First-principles data

* amorphous mixed oxide of indium, gallium and zinc in the atomic proportions 1:3:6, O atom (bonded to 2 Ga and 1 Zn; 3.35 Å from the defect) at an O vacancy holding one H (charge -1; as H on metal; the missing O was bonded to 1 Ga and 3 Zn; nearest metals Zn at 1.5 Å, Ga at 1.7 Å, Zn at 2.0 Å, Zn at 2.3 Å and Ga at 3.5 Å): r²SCAN (remark: such values missed their lab check; a learned potential made the glass; metals trap two of the electrons, and in HSE06 such forms are almost never as stable as charge +1) C_Q (e²qQ/h) of ¹⁷O 5.67 MHz, ηQ 0.29
* amorphous In-Ga-Zn oxide (In:Ga:Zn = 2:1:2), O atom (bonded to 1 In and 2 Ga; 3.24 Å from the defect) at an O vacancy (charge +2; the missing O was bonded to 2 In, 1 Ga and 1 Zn; nearest metals Ga at 1.6 Å, Zn at 1.9 Å, In at 2.5 Å, In at 2.7 Å and In at 3.3 Å): HSE06 on r²SCAN geometries (remark: such values missed their lab check; a learned potential made the glass; includes a lasting rearrangement of the glass) C_Q (e²qQ/h) of ¹⁷O 6.23 MHz
* amorphous mixed oxide of indium, gallium and zinc in the atomic proportions 3:1:1, O atom (bonded to 3 In and 1 Zn; 2.78 Å from the defect) at an O vacancy (charge 0; the missing O was bonded to 1 In and 2 Ga; nearest metals In at 1.4 Å, Ga at 1.8 Å, Ga at 2.3 Å, In at 3.5 Å and In at 3.5 Å): r²SCAN (remark: such values missed their lab check; a learned potential made the glass; it may ionize in a larger cell) C_Q (e²qQ/h) of ¹⁷O 3.45 MHz, ηQ 0.42
* amorphous In-Zn oxide (In:Zn = 1:1), O atom (bonded to 2 In and 2 Zn; 3.10 Å from the defect) at an O vacancy holding one H (charge +1; as H on metal; the missing O was bonded to 2 In and 2 Zn; nearest metals Zn at 1.9 Å, In at 2.1 Å, In at 2.2 Å, Zn at 2.3 Å and Zn at 3.0 Å): r²SCAN (remark: such values missed their lab check; a learned potential made the glass) C_Q (e²qQ/h) of ¹⁷O 1.79 MHz, ηQ 0.74
* amorphous In-Ga-Zn oxide (In:Ga:Zn = 2:1:3), O atom (bonded to 1 In and 2 Ga; 2.96 Å from the defect) at an O vacancy holding one H (charge -1; as H on metal; the missing O was bonded to 1 In and 3 Zn; nearest metals In at 1.6 Å, Zn at 2.0 Å, Zn at 2.0 Å, Zn at 2.2 Å and Zn at 3.1 Å): r²SCAN (remark: such values missed their lab check; a learned potential made the glass; it may ionize in a larger cell; metals trap two of the electrons, and in HSE06 such forms are almost never as stable as charge +1) C_Q (e²qQ/h) of ¹⁷O 4.37 MHz, ηQ 0.38
* amorphous Ga2O3, O atom (bonded to 3 Ga at 1.84 to 1.94 Å), defect-free, quenched sample 8: r²SCAN (remark: such values missed their lab check; a learned potential made the glass) C_Q (e²qQ/h) of ¹⁷O 6.26 MHz, ηQ 0.38
* In-Ga-O in the amorphous phase (In:Ga at. ratio 2:1), O atom (bonded to 3 In and 1 Ga; to 2 In and 1 Ga without the defect; 2.41 Å from the defect) at an O vacancy (charge +2; the missing O was bonded to 2 In and 2 Ga; nearest metals In at 1.8 Å, Ga at 2.1 Å, In at 2.2 Å, Ga at 2.6 Å and Ga at 3.4 Å): HSE06 on r²SCAN geometries (remark: such values missed their lab check; a learned potential made the glass; includes a lasting rearrangement of the glass) C_Q (e²qQ/h) of ¹⁷O 4.41 MHz
* amorphous mixed oxide of indium, gallium and zinc in the atomic proportions 3:1:2, O atom (bonded to 3 In and 1 Ga; 3.10 Å from the defect) at an O vacancy (charge 0; the missing O was bonded to 1 In and 2 Zn; nearest metals Zn at 1.7 Å, Zn at 1.8 Å, In at 1.8 Å, In at 3.2 Å and Ga at 3.5 Å): HSE06 on r²SCAN geometries (remark: such values missed their lab check; a learned potential made the glass) C_Q (e²qQ/h) of ¹⁷O 2.91 MHz
* In-Ga-O in the amorphous phase (In:Ga at. ratio 1:5), O atom (bonded to 3 Ga; 3.70 Å from the defect) at interstitial H (charge +1; as a hydroxyl; nearest metals Ga at 2.4 Å, Ga at 2.6 Å, Ga at 2.7 Å, In at 2.8 Å and In at 2.9 Å): LAK on r²SCAN geometries (remark: such values missed their lab check; a learned potential made the glass) C_Q (e²qQ/h) of ¹⁷O 5.01 MHz
* Ga-Zn-O in the amorphous phase (Ga:Zn at. ratio 1:2), O atom (bonded to 2 Ga and 2 Zn; 3.04 Å from the defect) at an O vacancy holding one H (charge +1; as H on metal; the missing O was bonded to 2 Ga and 1 Zn; nearest metals Zn at 1.9 Å, Ga at 2.0 Å, Ga at 2.4 Å, Zn at 3.2 Å and Ga at 3.3 Å): HSE06 on r²SCAN geometries (remark: such values missed their lab check; a learned potential made the glass; the sign means little, as η is near 1) C_Q (e²qQ/h) of ¹⁷O -2.16 MHz
* amorphous In-Ga-Zn oxide (In:Ga:Zn = 2:3:1), O atom (bonded to 2 In and 2 Ga; to 1 In and 2 Ga without the defect; 2.54 Å from the defect) at interstitial H (charge -1; as H on metal; nearest metals Ga at 1.5 Å, Ga at 2.5 Å, Ga at 2.7 Å, In at 2.9 Å and In at 3.2 Å): LAK on r²SCAN geometries (remark: such values missed their lab check; a learned potential made the glass; usually not the lowest form at this charge) C_Q (e²qQ/h) of ¹⁷O 3.44 MHz
* amorphous mixed oxide of indium, gallium and zinc in the atomic proportions 5:1:3, O atom (bonded to 2 In and 1 Ga at 1.83 to 2.18 Å), defect-free, quenched sample 5: r²SCAN (remark: such values missed their lab check; a learned potential made the glass) C_Q (e²qQ/h) of ¹⁷O 5.37 MHz, ηQ 0.16
* Ga-Zn-O in the amorphous phase (Ga:Zn at. ratio 2:1), O atom (bonded to 1 Ga and 2 Zn at 1.78 to 1.95 Å), defect-free, quenched sample 7: r²SCAN (remark: such values missed their lab check; a learned potential made the glass) C_Q (e²qQ/h) of ¹⁷O 3.80 MHz, ηQ 0.29
* amorphous In-Ga oxide (In:Ga = 1:1), O atom (bonded to 2 In and 1 Ga; 3.95 Å from the defect) at interstitial H (charge -1; as H on metal; nearest metals Ga at 1.5 Å, In at 2.0 Å, In at 2.8 Å, Ga at 3.1 Å and In at 3.5 Å): HSE06 on r²SCAN geometries (remark: such values missed their lab check; a learned potential made the glass; usually not the lowest form at this charge) C_Q (e²qQ/h) of ¹⁷O -4.67 MHz
* amorphous In-Ga-Zn oxide (In:Ga:Zn = 4:1:1), O atom (bonded to 2 In and 1 Ga at 1.86 to 2.08 Å), defect-free, quenched sample 6: HSE06 on r²SCAN geometries (remark: such values missed their lab check; a learned potential made the glass) C_Q (e²qQ/h) of ¹⁷O 5.82 MHz
* amorphous In-Ga-Zn oxide (In:Ga:Zn = 1:2:1), O atom (bonded to 2 In, 1 Ga and 1 Zn; to 1 In, 1 Ga and 1 Zn without the defect; 2.70 Å from the defect) at interstitial H (charge -1; as H on metal; nearest metals Zn at 1.6 Å, Ga at 1.8 Å, Ga at 2.6 Å, Ga at 3.2 Å and In at 3.2 Å): r²SCAN (remark: such values missed their lab check; a learned potential made the glass; usually not the lowest form at this charge; includes a lasting rearrangement of the glass) C_Q (e²qQ/h) of ¹⁷O 6.38 MHz, ηQ 0.59
* In-Zn-O in the amorphous phase (In:Zn at. ratio 5:1), O atom (bonded to 3 In and 1 Zn; 2.63 Å from the defect) at an O vacancy with one H 3.4 Å away (charge -1; as H on metal; the missing O was bonded to 3 In and 1 Zn; the metals nearest to the vacant site are In at 1.7 Å, In at 2.0 Å, In at 2.4 Å, In at 2.5 Å and Zn at 3.7 Å): HSE06 on r²SCAN geometries (remark: such values missed their lab check; a learned potential made the glass; the structure isn't a minimum in HSE06; it may ionize in a larger cell; metals trap two of the electrons, and in HSE06 such forms are almost never as stable as charge +1) C_Q (e²qQ/h) of ¹⁷O 2.96 MHz
* amorphous mixed oxide of indium, gallium and zinc in the atomic proportions 1:3:2, O atom (bonded to 3 Ga; 3.54 Å from the defect) at an O vacancy (charge +2; the missing O was bonded to 2 Ga and 1 Zn; nearest metals Ga at 1.9 Å, Zn at 2.1 Å, Ga at 2.6 Å, Ga at 3.2 Å and Zn at 3.3 Å): r²SCAN (remark: such values missed their lab check; a learned potential made the glass) C_Q (e²qQ/h) of ¹⁷O 4.57 MHz, ηQ 0.23
* amorphous mixed oxide of indium, gallium and zinc in the atomic proportions 10:1:1, O atom (bonded to 3 In and 1 Zn; 2.77 Å from the defect) at interstitial H (charge -1; as H on metal; nearest metals In at 1.8 Å, Zn at 2.2 Å, In at 2.8 Å, In at 3.2 Å and In at 3.2 Å): r²SCAN (remark: such values missed their lab check; a learned potential made the glass; usually not the lowest form at this charge; includes a lasting rearrangement of the glass) C_Q (e²qQ/h) of ¹⁷O 2.46 MHz, ηQ 0.61
* In-Zn-O in the amorphous phase (In:Zn at. ratio 1:2), O atom (bonded to 2 In and 2 Zn; 2.88 Å from the defect) at interstitial H (charge -1; as H on metal; nearest metals Zn at 1.7 Å, Zn at 1.8 Å, In at 2.9 Å, Zn at 3.0 Å and Zn at 3.2 Å): HSE06 on r²SCAN geometries (remark: such values missed their lab check; a learned potential made the glass; usually not the lowest form at this charge) C_Q (e²qQ/h) of ¹⁷O 2.82 MHz
* Ga-Zn-O in the amorphous phase (Ga:Zn at. ratio 1:5), O atom (bonded to 1 Ga and 3 Zn at 1.95 to 2.11 Å), defect-free, quenched sample 3: HSE06 on r²SCAN geometries (remark: such values missed their lab check; a learned potential made the glass) C_Q (e²qQ/h) of ¹⁷O 2.03 MHz
* amorphous InGaZnO4, O atom (bonded to 1 In, 1 Ga and 2 Zn; 3.34 Å from the defect) at interstitial H (charge +1; as a hydroxyl; nearest metals In at 2.5 Å, Zn at 2.5 Å, Zn at 2.5 Å, Ga at 2.8 Å and Zn at 3.1 Å): HSE06 on r²SCAN geometries (remark: such values missed their lab check; a learned potential made the glass) C_Q (e²qQ/h) of ¹⁷O 2.92 MHz
* amorphous mixed oxide of indium, gallium and zinc in the atomic proportions 5:1:6, O atom (bonded to 1 In, 1 Ga and 1 Zn; 2.98 Å from the defect) at an O vacancy with one H 2.7 Å away (charge -1; as H on metal; the missing O was bonded to 2 In and 2 Zn; the metals nearest to the vacant site are In at 1.7 Å, Zn at 1.9 Å, In at 2.0 Å, Zn at 2.7 Å and Ga at 3.6 Å): HSE06 on r²SCAN geometries (remark: such values missed their lab check; a learned potential made the glass; it may ionize in a larger cell; metals trap two of the electrons, and in HSE06 such forms are almost never as stable as charge +1) C_Q (e²qQ/h) of ¹⁷O 4.53 MHz
* amorphous mixed oxide of indium, gallium and zinc in the atomic proportions 1:4:1, O atom (bonded to 1 In and 2 Ga at 1.84 to 2.13 Å), defect-free, quenched sample 6: r²SCAN (remark: such values missed their lab check; a learned potential made the glass) C_Q (e²qQ/h) of ¹⁷O 5.63 MHz, ηQ 0.49